Simulation summary

formula, space group, system, theory, remark, step dipole moment per period (positive if it lowers the work function) [D]
Co, Fm-3m, "B step (close-packed, with a triangular microfacet) on the (111) surface, unreconstructed, one layer high, from the vicinal (331) surface with terraces 5.0 Å wide", RPBE on rescaled PBEsol geometries, such dipoles came out smaller than the few measured ones, 0.186
TiN, Fm-3m, "open step along [11-2] on the Ti-ended (111) surface, unreconstructed, one layer high, from the vicinal (153) surface with terraces 4.5 Å wide, second lowest-energy edge termination in PBEsol at midway chemical potentials, whose least coordinated atom is Ti with 2 neighbours, stoichiometric", DFT-PBEsol, such dipoles came out smaller than the few measured ones, 0.931